DFT results

| formula | symmetry | functional | average volume per atom [Å³/atom] |
|---|---|---|---|
| YNaSTe | R3m | r2SCAN meta-GGA | 27.9 |